Simulation summary

crystal  case  functional  remark  result
InGaZnO<sub>4</sub> with an amorphous structure  Zn atom (neighbours O at 1.94, 1.95 and 2.01 Å; nearest metal Ga at 2.90 Å; 1.91 Å from the defect) at an O vacancy (charge +1; the missing O was bonded to 2 Ga and 2 Zn; nearest metals Ga at 1.6 Å, Zn at 1.9 Å, Zn at 2.4 Å, Ga at 2.4 Å and Zn at 3.5 Å)  LAK on r2SCAN geometries  not checked against measurements; a learned potential made the glass; the isotropic part lacks core polarization; this form is never the stable one in HSE06  ⁶⁷Zn isotropic hf coupling 196 MHz; smallest-magnitude principal component of the zinc-67 hyperfine interaction 184 MHz; zinc-67 principal hyperfine parameter A of intermediate magnitude 188 MHz; largest-magnitude ⁶⁷Zn A-tensor principal component 215 MHz
gaseous Rh(hfac)⁻  doublet, anion of: (hexafluoroacetylacetonato)rhodium  ωB97X-D3(BJ)  -  Rh–O distance (center to ligand) 2.035 Å; O–Rh–O angle 104 deg